We ran revPBE on trigonal S1 Se1 Ti1 (P3m1) and found that its density of states N(E) averaged over approximately EF ± 0.2 eV is 0.240 states/eV per atom and its mean carrier speed at the Fermi energy is 3.652 10⁵ m/s. When the (010) facet of orthorhombic Pt1 Si1 Ti1 (Pnma) (5.7 Å film) is calculated with r²SCAN+SOC, the WF is 4.65 eV. When the (10-10) facet of hexagonal Hf1 N1 (P63/mmc) (8.2 Å film) is calculated with PBE, the average nearest-neighbor distance is 2.220 Å, the film thickness measured between the outermost atomic centers is 6.842 Å and the shortest nearest-neighbor distance is 2.184 Å. We ran PBEsol on the (11-20) facet of trigonal Ge2 Se1 Sn1 Te2 (P3m1) (6.3 Å film) and found that its electron affinity is 4.27 eV. We ran PBE on tetragonal Hf1 O4 Zr1 (P-4m2) and found that its a is 3.606 Å and its length of lattice vector c is 5.255 Å. When Cl substituting for B in Co2B (I4/mcm) (1 in 8) is calculated with PBE, the ΔE_sub is 4.58 eV. When Ta incorporated on the Zr sublattice (next to 3 N) in trigonal Al2 C1 N1 Zr4 (P-3m1) (1 in 16) is calculated with PBE, the density of states N(E) averaged over approximately EF ± 0.4 eV is 0.384 states/eV per atom. We ran LDA on O incorporated on the N sublattice (site 2 of 4) in trigonal Ga1 In3 N4 (P3m1) (1 in 16) and found that its computed energy gap between occupied and unoccupied states is 0.000 eV. We ran rev-vdW-DF2 on tetragonal Ga4 Na1 (I4/mmm) and found that its density of states N(E) averaged over approximately EF ± 0.2 eV is 0.208 states/eV per atom. We ran PET-OMat-S (machine-learned potential) on Zn incorporated on the Cd sublattice in spinel CdAl2O4 (1 in 8) and found that its ΔE_sub is -1.23 eV. When an atomically thin sheet of orthorhombic Mo1 Se1 Te1 (Pmn21) (4 layers) is calculated with r²SCAN+D3(BJ) (remark: doubtful), the ionisation energy is 5.04 eV. When the (0001) facet of phenacite-type Ge3N4 (7.7 Å film) is calculated with PBEsol, the average nearest-neighbor distance is 1.798 Å, the film thickness measured between the outermost atomic centers is 6.847 Å and the shortest nearest-neighbor distance is 1.727 Å. We ran PBE on SrCaHgSn (I-4m2) and found that its volume per atom is 30.9 Å3/atom. When RhPtO4 (Cmmm) is calculated with RPBE, the density of states N(E) averaged over approximately EF ± 0.4 eV is 0.540 states/eV per atom. In the lab, Sb2 Te3 (R-3m) shows a formation enthalpy of -56.49 kJ/mol (273 K, metal solution calorimetry). We ran PET-OMat-S (machine-learned potential) on orthorhombic Sb2 Te3 (Immm) and found that its heat of formation is -0.01 eV per atom. We ran HSE06@PBE on the (11-20) facet of rhombohedral Lu1 O1 Rb1 S1 (R3m) (5.5 Å film) and found that its computed band gap Eg is 2.95 eV.